DFT results

With LC-ωPBE, we obtain for monoclinic KNaO4Zn3 (Cm, #8) a calculated largest energy gap near the Fermi level of 8.165 eV and a calculated energy gap between occupied and unoccupied states of 8.165 eV.

Calculations on tetragonal GdTe2(100) (P4/nmm, #129) (8.8 Å thick film) with PBEsol yield a conduction band minimum below the vacuum level of 4.58 eV.

With PBEsol+D3, we obtain for orthorhombic Se2TeZn3 (I2_12_12_1, #24) an average volume per atom of 21.7 A^3/atom.

Calculations on SnNi2Se2S (C2/m) with PBEsol yield a polycrystalline longitudinal sound velocity of 4.054 km/s, a polycrystalline transverse sound velocity of 2.120 km/s and an elastic Debye temperature θ_D of 271.0 K.

With r²SCAN, we obtain for a gadolinium dopant on a niobium site in cubic perovskite BaNbO3 (Pm-3m, #221) (sublattice concentration 1/7) (remark: doubtful) a substitution energy E_sub of -1.75 eV.

Calculations on monoclinic C2N3Sc8(110) (C2/m, #12) (16.6 Å thick film) with HSE06 yield a DOS within ~0.2 eV of E_F of 0.447 states/eV per atom.

With HSE06, we obtain for Mo2Sn2Se5S3 (Pm) a DOS within ~0.4 eV of E_F of 0.218 states/eV per atom.

Calculations on triclinic NiPd5Sn8 (P1, #1) with PBEsol yield an average volume per atom of 19.8 A^3/atom.

With MACE-MPA-0 (machine-learned potential), we obtain for a neutral chlorine-on-tellurium antisite in a sheet of ClRhTe (36-atom supercell, elemental reference states) an E_form of 0.65 eV.

With HSE06, we obtain for a tin dopant on an arsenic site in cubic As4Th3 (I-43d, #220) (sublattice concentration 1/16) a calculated energy gap between occupied and unoccupied states of 0.000 eV.

With r²SCAN, we obtain for a potassium dopant on a titanium site in C54-Si2Ti (dopant: K, 12.5%) a DOS within ~0.4 eV of E_F of 0.395 states/eV per atom.

Calculations on hexagonal Ca3Mg4(0001) (P6_3/m, #176) (13.6 Å thick film) with PBEsol yield a γ_surf of 0.58 J m⁻².